Calculated properties

Q: What does HSE06 give for wurtzite-structure GaN with 16.7% of its cation sites occupied by Er (0 GPa, Ga40Er8N48 quasirandom supercell, single configuration, one polar domain) (remark: the same calculation in r2SCAN+rVV10 missed its lab check)?
A: The piezoelectric modulus d33 is 6.7 pm/V, the piezoelectric modulus d31 is -3.0 pm/V, the piezoelectric modulus d15 is -3.7 pm/V and the thin-film piezoelectric coefficient d33,f along c, substrate-clamped is 4.40 pm/V.

Q: What does HSE06 give for wurtzite AlN with Zr on 18.8% of the cation sites and compensating vacancies on 6.25% of the cation sites (stress-free, one quasi-random Al36Zr9N48 cell, single domain) (remark: the same calculation in r2SCAN+rVV10 missed its lab check)?
A: The piezoelectric modulus d33 is 11.9 pm/V, the piezoelectric modulus d31 is -4.3 pm/V, the piezoelectric modulus d15 is -2.9 pm/V and the thin-film piezoelectric coefficient d33,f along c, substrate-clamped is 7.91 pm/V.

Task: estimate the LDA result for wurtzite AlN with B on 25% of the cation sites (stress-free, one quasi-random Al36B12N48 cell, single domain) (remark: the same calculation in r2SCAN+rVV10 missed its lab check).
Answer: piezoelectric modulus d33 4.4 pm/V, piezoelectric modulus d31 -2.4 pm/V, piezoelectric modulus d15 -1.9 pm/V and thin-film piezoelectric coefficient d33,f along c, substrate-clamped 2.92 pm/V

Q: What does r²SCAN give for wurtzite-structure ZnO with 50% of its cation sites occupied by Be (0 GPa, Zn24Be24O48 quasirandom supercell, single configuration, one polar domain) (remark: the same calculation in r2SCAN+rVV10 missed its lab check; functionals disagree widely)?
A: The piezoelectric modulus d33 is 4.1 pm/V and the thin-film piezoelectric coefficient d33,f along c, substrate-clamped is 2.00 pm/V.

Task: estimate the LDA result for wurtzite-phase AlN in which 12.5% of the cations are replaced by magnesium and 12.5% by zirconium, with the substituents filling entire cation columns along the polar axis (unstrained single-domain Al36Mg6Zr6N48 supercell) (remark: the same calculation in r2SCAN+rVV10 missed its lab check).
Answer: piezoelectric modulus d33 11.9 pm/V, piezoelectric modulus d31 -4.6 pm/V, piezoelectric modulus d15 -3.2 pm/V and thin-film piezoelectric coefficient d33,f along c, substrate-clamped 7.84 pm/V

Task: estimate the GGA-PBEsol result for the polar Pca2₁ phase of Hf0.5Zr0.5O2 with 9.38 cat.% Ga and 9.38 cat.% V (unstressed, one Hf13Zr13Ga3V3O64 special quasi-random structure, single-domain, long axis labelled 1, positive 3 along the polarization relative to the fluorite parent phase) (remark: not checked against measurements).
Answer: piezoelectric modulus d33 -0.5 pm/V, piezoelectric modulus d31 -11.4 pm/V, piezoelectric modulus d32 -2.0 pm/V, piezoelectric modulus d15 -14.2 pm/V, piezoelectric modulus d24 8.5 pm/V and thin-film piezoelectric coefficient d33,f along c, substrate-clamped -3.72 pm/V

Task: estimate the GGA-PBEsol result for Zn-Ti co-doped wurtzite Al0.67Sc0.33N with 8.33% Zn and 8.33% Ti on the cation sites (0 GPa, Al24Sc16Ti4Zn4N48 quasirandom supercell, single configuration, one polar domain) (remark: the same calculation in r2SCAN+rVV10 missed its lab check; uncertain, as one strain is very soft; functionals disagree widely).
Answer: piezoelectric modulus d33 82.1 pm/V

Task: estimate the HSE06 result for Ga-Y co-doped wurtzite AlN with 4.17% Ga and 4.17% Y on the cation sites (0 GPa, Al44Ga2Y2N48 quasirandom supercell, single configuration, one polar domain) (remark: the same calculation in r2SCAN+rVV10 missed its lab check).
Answer: piezoelectric modulus d33 6.1 pm/V, piezoelectric modulus d31 -2.5 pm/V, piezoelectric modulus d15 -3.1 pm/V and thin-film piezoelectric coefficient d33,f along c, substrate-clamped 4.44 pm/V

Task: estimate the HSE06 result for Mg-substituted polar orthorhombic Hf0.5Zr0.5O2 with Mg on 9.38% of cation sites and 4.69% of the O sites vacant to compensate it (unstressed, one Zr15Hf14Mg3O61 special quasi-random structure, single-domain, long axis labelled 1, positive 3 along the polarization relative to the fluorite parent phase) (remark: not checked against measurements).
Answer: piezoelectric modulus d33 -0.9 pm/V, piezoelectric modulus d31 2.7 pm/V, piezoelectric modulus d32 -2.5 pm/V, piezoelectric modulus d15 4.6 pm/V, piezoelectric modulus d24 16.0 pm/V and thin-film piezoelectric coefficient d33,f along c, substrate-clamped -1.16 pm/V

Task: estimate the r2SCAN+rVV10 result for the polar Pca2₁ phase of Hf0.5Zr0.5O2 with 6.25 cat.% Sc and 3.12 cat.% W (unstressed, one Zr15Hf14Sc2WO64 special quasi-random structure, single-domain, long axis labelled 1, positive 3 along the polarization relative to the fluorite parent phase) (remark: not checked against measurements).
Answer: piezoelectric modulus d33 -2.4 pm/V, piezoelectric modulus d31 -3.7 pm/V, piezoelectric modulus d32 -2.3 pm/V, piezoelectric modulus d15 -3.3 pm/V, piezoelectric modulus d24 7.3 pm/V and thin-film piezoelectric coefficient d33,f along c, substrate-clamped -4.15 pm/V

Task: estimate the LDA result for wurtzite Al0.75Sc0.25N with In on 12.5% of the cation sites (stress-free, one quasi-random Al30Sc12In6N48 cell, single domain) (remark: the same calculation in r2SCAN+rVV10 missed its lab check).
Answer: piezoelectric modulus d33 16.3 pm/V, piezoelectric modulus d31 -6.3 pm/V, piezoelectric modulus d15 -3.7 pm/V and thin-film piezoelectric coefficient d33,f along c, substrate-clamped 9.26 pm/V

Q: What does HSE06 give for wurtzite-structure AlN with 16.7% of its cation sites occupied by Fe (0 GPa, Al40Fe8N48 quasirandom supercell, single configuration, one polar domain) (remark: the same calculation in r2SCAN+rVV10 missed its lab check; an electronic state is unsure)?
A: The piezoelectric modulus d33 is 5.5 pm/V, the piezoelectric modulus d31 is -2.3 pm/V, the piezoelectric modulus d15 is -2.4 pm/V and the thin-film piezoelectric coefficient d33,f along c, substrate-clamped is 4.00 pm/V.

Q: What does HSE06 give for the polar Pca2₁ phase of Hf0.5Zr0.5O2 with 12.5 cat.% Lu and 12.5 cat.% Nb (unstressed, one Hf12Zr12Lu4Nb4O64 special quasi-random structure, single-domain, long axis labelled 1, positive 3 along the polarization relative to the fluorite parent phase) (remark: not checked against measurements)?
A: The piezoelectric modulus d33 is -1.9 pm/V, the piezoelectric modulus d31 is -8.3 pm/V, the piezoelectric modulus d32 is -2.2 pm/V, the piezoelectric modulus d15 is -5.9 pm/V, the piezoelectric modulus d24 is 7.5 pm/V and the thin-film piezoelectric coefficient d33,f along c, substrate-clamped is -4.25 pm/V.

Q: What does GGA-PBEsol give for B4-type AlN with 25% of its cation sites occupied by B, columnar dopant ordering along the c axis (unstrained single-domain Al36B12N48 supercell) (remark: the same calculation in r2SCAN+rVV10 missed its lab check)?
A: The piezoelectric modulus d33 is 5.5 pm/V, the piezoelectric modulus d31 is -2.1 pm/V, the piezoelectric modulus d15 is -1.5 pm/V and the thin-film piezoelectric coefficient d33,f along c, substrate-clamped is 3.98 pm/V.

Task: estimate the r2SCAN+rVV10 result for wurtzite AlN with 16.7% In on the cation sublattice, the In atoms filling neighboring basal planes in turn (unstrained single-domain Al40In8N48 supercell) (remark: this method missed its lab check).
Answer: piezoelectric modulus d33 4.8 pm/V, piezoelectric modulus d31 -2.2 pm/V, piezoelectric modulus d15 -4.0 pm/V and thin-film piezoelectric coefficient d33,f along c, substrate-clamped 3.50 pm/V

Q: What does r2SCAN+rVV10 give for Fe-substituted polar orthorhombic HfO2 with Fe on 6.25% of cation sites and 1.56% of the O sites vacant to compensate it (unstressed, one Hf30Fe2O63 special quasi-random structure, single-domain, long axis labelled 1, positive 3 along the polarization relative to the fluorite parent phase) (remark: not checked against measurements)?
A: The piezoelectric modulus d33 is -2.3 pm/V, the piezoelectric modulus d31 is -4.5 pm/V, the piezoelectric modulus d32 is -2.1 pm/V, the piezoelectric modulus d15 is -4.2 pm/V, the piezoelectric modulus d24 is 6.5 pm/V and the thin-film piezoelectric coefficient d33,f along c, substrate-clamped is -4.15 pm/V.